Task: estimate the transition-state theory on r2SCAN+rVV10 (no better than guessing on published processes) result for the initial uptake of bis(ethylcyclopentadienyl)ruthenium after the inhibitor (diethylamino)trimethylsilane (100 Pa; a layer with a one-molecule gap in each cell wherever it stays, which leaves SiOCH with none) on clean Cu(111) vs. SiOCH modelled as methylated a-SiO$_{2}$ with 2.8 Si-CH$_{3}$/nm² and 1.4 OH/nm² (precursor at 10 Pa) (remark: this method missed its lab check on sticking probabilities; first steps on ideal surfaces, not a film's selectivity; one patch of a glass that a learned potential made; the limits are for a further step that takes 1 s or no time; the slab may have a lower form; this approach missed its lab check on selectivity; uptake on Cu(111) may be too high; uptake on SiOCH may be too high).
Answer: minimum log10 ratio of the uptake rate on Cu(111) to that on SiOCH at 150 °C 16.4 and upper bound on log10 of the uptake-rate ratio, Cu(111) to SiOCH, at 150 °C 22.8